hexagonal LuPd₂ in P6₄22, No. 181
functional: r2SCAN
ρ: 12.03 g/cm³
cohesive energy Ec: 5.07 eV/atom
N(EF): 0.332 per eV per atom

tetragonal Mn₃Ga in I4/mmm, No. 139, (100) face
functional: r2SCAN
surface energy γ: 1.6 J m-2